Task: estimate the transition-state theory on r2SCAN+rVV10 result for the reaction [C4H9S]* + HfCl4 → Cl* + [C4H9S]HfCl3 at a full inhibitor layer of butanethiol (bound by BuSH → C4H9S* + H*; 0.7 per nm²) on dried a-SiO₂ with strained, exposed Si sites and 1.4 free OH/nm² (1.45 nm² cell, gas at 10 Pa) (remark: not checked against measurements; one patch of a glass that a learned potential made; the slab has a lower form; with estimated vibrations).
Answer: log10 of the net turnover frequency in s⁻¹ at 150 °C, neglecting competing reactions -7.4, log10 of the net turnover frequency in s⁻¹ at 250 °C, neglecting competing reactions -6.1 and log10 of the net turnover frequency in s⁻¹ at 350 °C, neglecting competing reactions -5.2

Q: What does transition-state theory on rev-vdW-DF2//r2SCAN+rVV10 give for the reaction [C5HF6O2]* + Ru(EtCp)2 → EtCp* + [C5HF6O2]Ru(EtCp)* (Ru(EtCp)2 = bis(ethylcyclopentadienyl)ruthenium) at a full inhibitor layer of hexafluoroacetylacetone (enol) (bound by Hhfac → C5HO2F6* + ½ H2; 2.8 per nm²) on bare TiN(100) slab (1.78 nm² cell, gas at 10 Pa) (remark: not checked against measurements; from a constrained structure, not a true saddle; its electronic state is in doubt; the final products' energy is unknown; with estimated vibrations)?
A: The log10 of the net turnover frequency in s⁻¹ at 150 °C, neglecting competing reactions is -100.3, the log10 of the net turnover frequency in s⁻¹ at 250 °C, neglecting competing reactions is -81.4 and the log10 of the net turnover frequency in s⁻¹ at 350 °C, neglecting competing reactions is -68.4.

Q: What does transition-state theory on rev-vdW-DF2//r2SCAN+rVV10 give for the reaction Hf(NEtMe)4 → Hf(NEtMe)3* + NEtMe* (Hf(NEtMe)4 = tetrakis(ethylmethylamido)hafnium) at a full inhibitor layer of trimethoxy(propyl)silane (bound by Si(nPr)(OMe)3 → SiC6H15O3* + ½ H2; 1.9 per nm²) on Ru (0001), bare (1.57 nm² cell, gas at 10 Pa) (remark: not checked against measurements; the inhibitors move aside, over an unknown barrier; with estimated vibrations)?
A: The log10 of the net turnover frequency in s⁻¹ at 150 °C, neglecting competing reactions is -29.7, the log10 of the net turnover frequency in s⁻¹ at 250 °C, neglecting competing reactions is -25.4 and the log10 of the net turnover frequency in s⁻¹ at 350 °C, neglecting competing reactions is -22.4.

Task: estimate the transition-state theory on r2SCAN+rVV10 result for the reaction O-H* + Ru(dmpd)2 → O-Ru(dmpd)* + Hdmpd (Ru(dmpd)2 = bis(2,4-dimethylpentadienyl)ruthenium) on amorphous WO3 with 4.1 OH per nm² (a model of tungsten's native oxide) (1.46 nm² cell, gas at 10 Pa) (remark: this method missed its lab check on sticking probabilities; a lower path may exist; one patch of a glass that a learned potential made; the saddle may be that of another motion).
Answer: log10 of the net turnover frequency in s⁻¹ at 150 °C, neglecting competing reactions 4.2, log10 of the net turnover frequency in s⁻¹ at 250 °C, neglecting competing reactions 4.1, log10 of the net turnover frequency in s⁻¹ at 350 °C, neglecting competing reactions 4.1 and log10 of the net turnover frequency in s⁻¹ at 450 °C, neglecting competing reactions 4.0